compound  symmetry  theory  result
GaFe4Hf  F-43m, No. 216  r2SCAN meta-GGA  mean Bader basin volume (Hf) 13.6 Å³; mean Bader basin volume (Fe) 13.1 Å³; mean Bader basin volume (Ga) 15.2 Å³
ZnMg2Sc2  I4/mmm, No. 139  r2SCAN meta-GGA  mean Bader basin volume (Sc) 15.2 Å³; mean Bader basin volume (Mg) 24.4 Å³; mean Bader basin volume (Zn) 27.3 Å³